LAK ΔSCF on r2SCAN geometries gives an In atom (neighbours O at 2.08, 2.12, 2.19, 2.28, 2.37 and 2.37 Å; nearest metal Zn at 3.13 Å; 2.61 Å from the defect) at interstitial H (charge +1; as a hydroxyl; nearest metals In at 2.6 Å, In at 2.6 Å, Zn at 2.8 Å, In at 2.8 Å and Zn at 3.0 Å) in amorphous InGaZnO4 of low density (4.75 g/cm³) (remark: not checked against measurements; a learned potential made the glass; without the cell's charged background, about 0.2 eV higher per unit of positive charge) a core-level In 3d binding-energy shift (relative to its element's mean in the defect-free film) of 0.50 eV.